DFT results

clean (111) surface of copper, surface Cu atom (bonded to 9 Cu, and to Ti of the adsorbate; level with the adsorbate-free surface's top heavy atom; Cu-Cu 2.48 to 2.56 Å, Cu-adsorbate Ti 3.09 Å; one of 2 alike) beside the adsorbed product of the step Ti(NMe2)3* → Ti(NMe2)2* + NMe2* (earlier: Ti(NMe2)4 dissociates at its bond to NMe2), adsorbed at an areal density of 1.14/nm²; RPBE ΔSCF on r²SCAN+rVV10 geometries (remark: its lab check passed, but had no case like this; the product may have lower forms); Cu 2p3/2 binding energy (referenced to the Fermi level, calibrated to one measured line) 932.55 eV; copper 2p3/2 core-electron binding energy shift (ΔCEBE) from the same level in the substrate -0.26 eV